Computed values

Within MACE-MPA-0 (machine-learned potential), tetragonal MnNi2Al3 (P4/mmm) is found to have a Voigt–Reuss–Hill shear modulus of 60.11 GPa, a polycrystalline Young's modulus (Hill) of 156.3 GPa, a C11 of 214.1 GPa, a C12 of 101.0 GPa, a C13 of 120.6 GPa and a C33 of 123.3 GPa.